| compound | system | method | result |
|---|---|---|---|
| polar orthorhombic (Pca21) ZrO2 | (001) film at -2% biaxial strain | r2SCAN+rVV10 | volume/cation 33.00 Å³; mean polar displacement of the anions from their fluorite sites 0.306 angstrom; mean biaxial stress (tension positive) -9.9 GPa |
| H-covered Si(001)-2×1, with its top two layers of Ge | reaction H* + H* → H2(g) (recombinative desorption) at neighbouring atoms of two dimers in one row (Ge-H and Ge-H), 2.36 nm² cell | r2SCAN+rVV10 | ZPE contribution to the activation energy -0.07 eV; ΔZPE of reaction (to separated products) -0.14 eV |